Calculated properties

niobium silicide (Nb5Si3) (P6_3/mcm), neutral hydrogen at an interstitial site (H_i), supercell of 32 atoms | vdW-DF2 | electronic DOS in a window of about ±0.4 eV centered on the Fermi energy: 0.668 states/eV per atom
ordered Ta0.5Nb0.5B (Amm2), (0 1 0) surface plane, 4.9 Å thin film | PBEsol | ⟨dNN⟩: 2.062 angstrom | film thickness (nucleus to nucleus): 3.129 angstrom | shortest interatomic contact: 1.780 angstrom
Cd3SSe2 (R3), As substituting for S (site 2 of 2), 1 in 4 | r2SCAN | ΔE_sub: 2.35 eV
GeSc2TeS3 (Imm2) | LDA | crystal density: 4.327 g/cm^3 | ⟨dNN⟩: 2.459 angstrom | a-axis length: 5.317 angstrom | lattice constant b: 5.375 angstrom | lattice constant c: 10.38 angstrom | average bond length from Te to its 4 closest atoms: 2.717 angstrom
geversite (PtSb2), (0 0 1) surface plane, 9.7 Å thin film | PBEsol | work function: 4.68 eV
Y2C electride (R-3m) | PET-OMAD-S (machine-learned potential) | formation enthalpy: -0.33 eV/atom
Y2Sc2In2GaN7 (Imm2) | PET-OMat-S (machine-learned potential) | highest Γ-point phonon frequency of the simulation cell: 607.9 cm⁻¹
HfSn2S5Se (Cm), sheet, 1 layer | PET-OMAD-S+D3(BJ) (machine-learned potential) | cleavage energy: 0.52 J/m2
ordered Sc0.5Al0.5N (I4_1/amd), (0 0 1) surface plane, 8.3 Å thin film | PBEsol | electron affinity (EA): 2.61 eV
In6Al2Te7S (Amm2) | PBE | average volume per atom: 31.6 Å3/atom
SnGe2SeTe2 (P3m1) | PBEsol | formation enthalpy: -0.21 eV/atom
rock-salt ZrC (Fm-3m), (001) surface, 4.7 Å film | PBE | electronic DOS in a window of about ±0.2 eV centered on the Fermi energy: 0.102 states/eV per atom